Pd15 Sn4 Zr1 [P4/mmm] was studied in r²SCAN, where its calculated E_gap with SO coupling equals 0.00 eV.
Within r²SCAN, Hf1 Mg1 Pd6 [P4/mmm] is found to have a calculated E_gap with SO coupling of 0.00 eV.
Ba2 Ge1 Pt3 Sn4 [P-4m2] was studied in r²SCAN, where its calculated E_gap with SO coupling equals 0.00 eV.
Within r²SCAN, B1 Bi1 Pd3 [Pm-3m] is found to have a calculated E_gap with SO coupling of 0.00 eV.
Ag1 Au2 Pt1 [P4/mmm] was studied in r²SCAN, where its calculated E_gap with SO coupling equals 0.00 eV.
Within r²SCAN, Ca2 Cl2 Cu2 O4 Yb1 [I4/mmm] is found to have a calculated E_gap with SO coupling of 0.00 eV.
Within r²SCAN, CaAgAu [Pnma] is found to have a calculated E_gap with SO coupling of 0.00 eV.
Within r²SCAN, UNp2HfN4 [P2/m] is found to have a calculated E_gap with SO coupling of 0.00 eV.
Within r²SCAN, Ge3 Ir5 La2 [Ibam] is found to have a calculated E_gap with SO coupling of 0.00 eV.
Ca1 Pd6 Sb1 [P4/mmm] was studied in r²SCAN, where its calculated E_gap with SO coupling equals 0.00 eV.
Ac1 H1 Mg1 Sn1 [P4/nmm] was studied in HSE06, where its calculated E_gap with SO coupling equals 0.00 eV.
Al1 Mg6 Sn1 [P4/mmm] was studied in r²SCAN, where its calculated E_gap with SO coupling equals 0.00 eV.
Within r²SCAN, Y2NbPt9 [P4/mmm] is found to have a calculated E_gap with SO coupling of 0.00 eV.
Within r²SCAN, Ba1 Ni1 Pu2 S4 [Cmcm] is found to have a calculated E_gap with SO coupling of 0.00 eV.
Within r²SCAN, Hf2 Sn1 Ti3 [Fmmm] is found to have a calculated E_gap with SO coupling of 0.00 eV.
Within HSE06, Bi1 Pd1 Sb1 [Pmn2₁] is found to have a calculated E_gap with SO coupling of 0.00 eV.
Within r²SCAN, Pt1 Si2 U2 [C2/m] is found to have a calculated E_gap with SO coupling of 0.00 eV.
Within r²SCAN, Ba3 O9 Pa1 Zr2 [P-3m1] is found to have a calculated E_gap with SO coupling of 0.00 eV.
Within r²SCAN, Au1 Mg8 Pd2 [Immm] is found to have a calculated E_gap with SO coupling of 0.00 eV.
ScRu4Sn6 [I-42m] was studied in r²SCAN, where its calculated E_gap with SO coupling equals 0.00 eV.
Within r²SCAN+rVV10, RbCr5Te8 [C2/m] is found to have a calculated E_gap with SO coupling of 0.00 eV.
Within r²SCAN, Pd8SbSe2 [C2/m] is found to have a calculated E_gap with SO coupling of 0.00 eV.
Within r²SCAN, Au4 Ba2 Ge5 [Fmmm] is found to have a calculated E_gap with SO coupling of 0.00 eV.
HgAlTe2 [I4/mcm] was studied in HSE06, where its calculated E_gap with SO coupling equals 0.00 eV.